Calculated properties

HSE06+D3 gives AgCd2AlTe4 in I-42m, tetragonal a V/N of 31.3 Å³ per atom.